First-principles data

compound & system & method & d(Ru_ads–Al_surf), shortest [Å] & d(O_ads–Al_surf), shortest [Å] & longest Ru–C bond in the adsorbed species [Å] & d_max(C-C) within the adsorbate [Å] & longest C–O bond in the adsorbed species [Å] \\
\hline
Ru(acac)(CO) adsorbed on Al-terminated RuAl(100) & acac: acetylacetonate & rev-vdW-DF2 & 2.33 & 1.79 & 2.26 & 1.51 & 1.35 \\